r2SCAN+rVV10 run on SnSi2Se6 (C2/c) finished: mean Bader basin volume (Sn) = 21.0 Å³, mean Bader basin volume (Si) = 8.6 Å³, mean Bader basin volume (Se) = 34.3 Å³
r2SCAN+U run on Na-ordered P2-NaCo2O4 (Pmmn) finished: electron mass (along a) = 1.7 m_e, electron mass (along c) = 1.8 m_e, electron mass (along b) = 14 m_e